DFT results

Hf6Al7 (R-3m, rhombohedral) by r²SCAN → shortest Al–Al distance 2.61 angstrom, shortest Hf–Hf distance 2.66 angstrom, distance between the nearest hafnium and aluminum atoms 2.96 angstrom
Rh5In7 (I4mm, tetragonal) by r²SCAN → average Bader charge of Rh -0.74 e, average Bader charge of In 0.53 e
Rb3NiO2 (P42/mnm, tetragonal) by HSE → maximum magnitude of the atomic-sphere moment μ(Ni) 0.90 μ_B
La2Ir4Ge3P (P-4m2, tetragonal) by r²SCAN → DOS at the Fermi level (SOC included) 0.38 per eV per atom
DyMn2 (Cmcm) by r²SCAN → formation enthalpy -0.09 eV/atom
La2SnAs (Cmcm, orthorhombic) by r2SCAN+rVV10 → absorption cross section per unit volume of a small sphere in water from 400 to 700 nm 12 μm²/μm³, absorption cross section per unit volume of a small sphere in water from 700 to 1350 nm 6.1 μm²/μm³
SrBi(CO3)2 (C2/c) by r²SCAN → ρ 5.14 g/cm3
CaIrIn2Al2 (Pmma) by r²SCAN → ωp 3.64 eV, rms band velocity at the Fermi level 7.28 ×10⁵ m/s, ρλ 28.3 ×10⁻¹⁶ Ω m², lowest plasma frequency ωp 2.88 eV, max. plasma freq. 4.48 eV, resistivity × MFP along the best axis 19.1 ×10⁻¹⁶ Ω m²